According to RPBE on rescaled r2SCAN geometries, Cl trapped at a vacancy of C in Ti2AlC in P63/mmc (Cl next to 6 Ti) (remark: not checked against measurements) has an Eb of interstitial Cl to the vacancy (no ZPE, Eb > 0 for attraction) of 2.12 eV and a Cl–vacancy binding energy (relative to interstitial Cl, positive for attraction, with r2SCAN ZPE correction) of 2.10 eV.
According to r2SCAN+rVV10 on rescaled r2SCAN geometries, Cl trapped at a vacancy of C in NbC in Fm-3m (Cl next to 6 Nb and 12 C) (remark: not checked against measurements; the small cell strains the interstitial, raising its energy) has an Eb of interstitial Cl to the vacancy (no ZPE, Eb > 0 for attraction) of 5.05 eV and a Cl–vacancy binding energy (relative to interstitial Cl, positive for attraction, with r2SCAN ZPE correction) of 5.05 eV.
According to r2SCAN+rVV10 on rescaled r2SCAN geometries, Cl bound to the N vacancy in NbN in P6̄m2, No. 187 (chlorine with 6 Nb and 8 N in its coordination shell) (remark: not checked against measurements; the small cell strains the interstitial, raising its energy) has an Eb of interstitial Cl to the vacancy (no ZPE, Eb > 0 for attraction) of 8.45 eV and a Cl–vacancy binding energy (relative to interstitial Cl, positive for attraction, with r2SCAN ZPE correction) of 8.45 eV.
According to RPBE on rescaled r2SCAN geometries, Cl bound to the V vacancy in V₂AlC in P6₃/mmc, No. 194 (Cl adjacent to 3 V, after one Al hops from its regular site into the V vacancy) (remark: not checked against measurements) has an Eb of interstitial Cl to the vacancy (no ZPE, Eb > 0 for attraction) of 3.49 eV and a Cl–vacancy binding energy (relative to interstitial Cl, positive for attraction, with r2SCAN ZPE correction) of 3.50 eV.